Task: estimate the HSE06 result for hexagonal AlInO$_{3}$ (P6$_{3}$/mmc, no. 194).
Answer: ε$_{s}$ 9.9

Task: estimate the r2SCAN result for monoclinic Ag$_{3}$Mg$_{9}$Sr (C2/m, no. 12).
Answer: ρ$_{calc}$ 3.63 g cm⁻³, energy relative to the most stable decomposition products 19 meV per atom, atomisation energy per atom 2.12 eV atom⁻¹ and total density of states (TDOS) at E$_{F}$ 0.46 per eV per atom

Q: What does r2SCAN give for rhombohedral AgDyO$_{2}$(01$\bar{1}$2) surface (R$\bar{3}$m, no. 166)?
A: The specific surface energy is 0.80 J m⁻².

Q: What does r2SCAN give for orthopyroxene InLiGe$_{2}$O$_{6}$?
A: The elastic shear modulus is 49 GPa and the Young modulus is 124 GPa.

Q: What does r2SCAN+rVV10 give for Ge2Te2S (Fdd2)?
A: The mean atomic volume is 31.6 Å³ per atom.

Q: What does r2SCAN+rVV10 give for tetragonal Pt$_{3}$Hf$_{2}$(1 1 6) surface (I4/mmm, no. 139)?
A: The specific surface energy is 2.26 J m⁻².

Task: estimate the r2SCAN result for monoclinic Sn$_{4}$Zr$_{2}$Er$_{3}$ (P2$_{1}$/c, no. 14) (non-spin-polarized).
Answer: E$_{form}$ -0.74 eV atom⁻¹

Task: estimate the r2SCAN result for orthorhombic VGa$_{2}$O$_{4}$(0 0 1) surface (Imma, no. 74).
Answer: specific surface energy 0.96 J m⁻²

Q: What does r2SCAN give for orthorhombic AgPt$_{4}$Mg (Cmmm, no. 65)?
A: The net magnetization is 0.00 μ_B/atom.

Q: What does r2SCAN give for the (101) surface of Cr3Ni12Zn (P4/mmm)?
A: The specific surface energy is 2.14 J m⁻².

Task: estimate the HSEsol result for tetragonal Bi$_{16}$SnAu$_{12}$La$_{11}$ (P$\bar{4}$, no. 81).
Answer: calculated energy band gap 0.00 eV

Q: What does r2SCAN give for Tc2FeRh (I-4m2)?
A: The mean atomic volume is 13.6 Å³ per atom.

Task: estimate the r2SCAN result for orthorhombic InAgTeSe(0 1 2) surface (I2$_{1}$2$_{1}$2$_{1}$, no. 24) (remark: on (012), C next to In, H to In and Se).
Answer: activation barrier E$_{a}$ for CH$_{4}$(ads) dissociation calculated with the r2SCAN functional 2.00 eV, r²SCAN barrier height E$_{b}$ for dissociative chemisorption of gaseous CH$_{4}$ 1.912 eV and r²SCAN transition state energy for dissociative chemisorption of CH$_{4}$ 1.91 eV

Task: estimate the r2SCAN result for triclinic Ni$_{5}$Co$_{6}$ (P$\bar{1}$, no. 2).
Answer: elongation of the Wulff shape 1.008, degree of flatness of the equilibrium particle shape 1.02, average surface energy γ$_{avg}$ of the Wulff particle 2.32 J m⁻², formation energy E$_{f}$ of 5 nm NPs 0.209 eV atom⁻¹ and Wulff shape sphericity Ψ 0.92

Q: What does r2SCAN+rVV10 give for GdTa3O9 (P21/m)?
A: The mean atomic volume is 12.4 Å³ per atom.

Q: What does optB86b-vdW give for rhombohedral La$_{2}$C (R$\bar{3}$m, no. 166)?
A: The net magnetization is 0.00 μ_B/atom.

Task: estimate the r2SCAN result for tetragonal Zn$_{3}$Y$_{4}$Li (I4/mmm, no. 139).
Answer: net magnetization 0.00 μ_B/atom

Q: What does r2SCAN give for α-LiSiON?
A: The E$_{form}$ is -2.04 eV atom⁻¹.

Task: estimate the r2SCAN result for tetragonal Cu$_{2}$LaGe$_{2}$(1 0 3) surface (I4/mmm, no. 139).
Answer: r²SCAN adsorption energy E$_{ads}$ of molecularly adsorbed NH$_{3}$ -0.83 eV

Task: estimate the r2SCAN result for orthorhombic Ga$_{9}$Co$_{4}$Ti$_{11}$ (Cmmm, no. 65).
Answer: ρ$_{calc}$ 6.54 g cm⁻³, energy relative to the most stable decomposition products 14 meV per atom, atomisation energy per atom 4.50 eV atom⁻¹ and total density of states (TDOS) at E$_{F}$ 0.45 per eV per atom

Q: What does r2SCAN give for orthorhombic dinickel silicide?
A: The net magnetization is 0.00 μ_B/atom.

Q: What does LDA give for TiGa2 (I41/amd)?
A: The K$_{0}$ is 127 GPa.

Q: What does r2SCAN+rVV10 give for HfZn (Pm-3m)?
A: The net magnetization is 0.00 μ_B/atom.

Q: What does HSE06 give for rhombohedral Li$_{5}$BrCl$_{4}$ (R$\bar{3}$m, no. 166)?
A: The calculated minimum direct band gap is 6.40 eV.

Task: estimate the r2SCANh result for trigonal MgCa$_{7}$Si$_{8}$Te$_{8}$O$_{48}$ (P312, no. 149).
Answer: mean atomic volume 11.6 Å³ per atom

Q: What does r2SCAN give for Sc2PtSi3 (Fmmm)?
A: The K$_{0}$ is 123 GPa.

Q: What does RPBE give for the (10-11) surface of Mg3MnNi8 (R3m)?
A: The E$_{ads}$(H) from RPBE is -0.502 eV, the RPBE adsorption energy of CO is -1.57 eV and the RPBE adsorption energy of H relative to that of CO is 1.06 eV.

Q: What does r2SCAN+rVV10 give for orthorhombic InBiS$_{2}$(1 2 2) surface (Cmcm, no. 63)?
A: The specific surface energy is 0.35 J m⁻².

Q: What does r2SCAN+rVV10 give for tetragonal PbGeO$_{4}$ (I4$_{1}$/a, no. 88)?
A: The ρ$_{calc}$ is 8.52 g cm⁻³, the energy relative to the most stable decomposition products is 74 meV per atom and the atomisation energy per atom is 4.50 eV atom⁻¹.

Q: What does r2SCAN+rVV10 give for the (001) surface of Ca2FeRuB2 (P-4m2)?
A: The workfunction is 3.13 eV.

Q: What does r2SCAN give for a neutral Se vacancy in Sc2Se3 (Fddd)?
A: The M$_{tot}$(with vacancy) − M$_{tot}$(pristine) is 0.00 μB.

Q: What does r2SCAN+rVV10 give for a neutral O vacancy defect (VO) in orthorhombic GaPr$_{3}$O$_{6}$ (Cmc2$_{1}$, no. 36) (remark: 4f moments left out)?
A: The M$_{tot}$(with vacancy) − M$_{tot}$(pristine) is 0.00 μB.